Computed values

the reaction OH* → H* + O* on Ir(211) precovered with 9.1 O per nm², 1.09 nm² cell by rev-vdW-DF2 (remark: this method missed its lab check on clean surfaces' barriers; the layer rearranges into a lower form than its reference; the layer rearranges into a higher form than its reference, and a lower one may exist; the layer has a lower arrangement that the search missed; the search may have missed a lower arrangement of the layer) -> E$_{TS}$ − E(separately adsorbed products) 0.60 eV